First-principles data

PBEsol run on NiAl2, (100) film, slab thickness ca. 13 Å, Miller indices {111} referred to the underlying cubic lattice finished: WF = 4.46 eV
HSE06 run on Cu2SiSe2S (space group Cmc21, No. 36) finished: volume = 19.8 Å^3/atom
BEEF-vdW run on BeHg3Te4 (space group Amm2, No. 38), Br_Te (next to 1 Be and 3 Hg), 1 of 16 replaced finished: calculated gap between the highest occupied and lowest unoccupied levels = 0.000 eV
PBEsol run on Co5Pd4Ni (space group P3m1, No. 156) finished: mean density of states in a window of roughly ±0.4 eV centred on EF = 1.052 states/eV per atom, spin polarisation near the Fermi level = -64.46 %, maximum local spin moment = 1.982 Bohr magnetons
HSEsol run on (11-20)-oriented LaIrSbO6 surface (space group P312, No. 149), 7.9 Å slab finished: total magnetic moment per atom = 0.11 μB per atom
PBEsol run on Sn5Ge2Si5 (space group Pm), Ga substituting for Sn (next to 1 Ge and 3 Sn), 1 in 10 finished: energy of substitution = -0.29 eV
LDA run on Ba3SrBi2S (space group Immm, No. 71) finished: enthalpy of formation = -1.29 eV atom⁻¹
r2SCAN run on Cu3SbS4 (space group Pmn21, No. 31), Ru_Sb, 1 of 4 replaced finished: energy of substitution = -0.05 eV